Simulation summary

When the transition state for the gas-phase protolysis reaction Ta(CH₃O)₂Br₃ + CH₃OH → Ta(CH₃O)₃Br₂ + HBr (singlet reaction channel) is calculated with ωB97X-D3(BJ), the breaking tantalum–bromine bond distance is 3.04 Å, the Mayer bond index of the breaking Ta···Br bond is 0.32, the breaking hydrogen–oxygen bond distance is 1.51 Å, the Mayer bond index of the breaking H···O bond is 0.17, the forming Ta–O bond length is 1.99 Å and the Mayer bond order (MBO) of the Ta–O bond being formed is 0.84.